DFT results

monoclinic HfO2, Mg-vacancy pair (MgHf–VO), O site, CN = 4 (Hf), d_avg = 2.20 Å, M = 1 μB (q = -1), 0 μB (q = -2), metastable at q = -1; DD-r2SCAN (remark: such values missed their lab check); relaxation energy in charge state -1, from the equilibrium geometry of charge state -2: 1.03 eV; S (q = -1, from the q = -2 geometry): 31; 1D effective phonon energy ħΩ, charge -1, -1/-2 CCD: 27 meV; relaxation energy in charge state -2, from the equilibrium geometry of charge state -1: 1.02 eV; S (q = -2, from the q = -1 geometry): 30; 1D effective phonon energy ħΩ, charge -2, -1/-2 CCD: 28 meV
rutile (TiO2), Mn substitutional on Ti (MnTi), μ_tot(q = 0) = 3 μB, μ_tot(q = -1) = 4 μB; HISS (remark: depends on the cell's size; such values missed their lab check); relaxation energy in charge state 0, from the equilibrium geometry of charge state -1: 1.23 eV; S (q = 0, from the q = -1 geometry): 20; 1D effective phonon energy ħΩ, charge 0, 0/-1 CCD: 55 meV; relaxation energy in charge state -1, from the equilibrium geometry of charge state 0: 1.30 eV; S (q = -1, from the q = 0 geometry): 21; 1D effective phonon energy ħΩ, charge -1, 0/-1 CCD: 56 meV
zinc blende ZnTe, Cl substitutional on Te (ClTe), μ_tot(q = 0) = 1 μB, μ_tot(q = -1) = 0 μB; DD-r2SCAN (remark: one charge is never the lowest (negative U); such values missed their lab check); relaxation energy in charge state 0, from the equilibrium geometry of charge state -1: 0.59 eV
4H-SiC (P63mc), Al-Si pair (AlSi–SiC), on the quasi-cubic site of C and the quasi-cubic site of Si, net spin 1 μB at charge 0 and 0 μB at charge -1; r²SCAN (remark: the pair isn't bound at some charges; such values missed their lab check); relaxation energy in charge state 0, from the equilibrium geometry of charge state -1: 0.38 eV; S (q = 0, from the q = -1 geometry): 6.8; 1D effective phonon energy ħΩ, charge 0, 0/-1 CCD: 47 meV; relaxation energy in charge state -1, from the equilibrium geometry of charge state 0: 0.41 eV; S (q = -1, from the q = 0 geometry): 6.8; 1D effective phonon energy ħΩ, charge -1, 0/-1 CCD: 54 meV